With r2SCAN+rVV10, we obtain for Hf4PTe5 (space group C2/m) a V/N of 25.9 Å3/atom.
With DFT-r2SCAN, we obtain for Al4AuCa2Pt3 (space group P-4m2, #115) a formation enthalpy of -0.99 eV atom⁻¹.